Q: What does PET-MAD-S 1.6 (machine-learned potential) give for LiInSSe (I212121) (+3% uniaxial strain along [100])?
A: The strain energy is 1.925 meV per atom and the uniaxial stress (tension positive) is 0.871 GPa.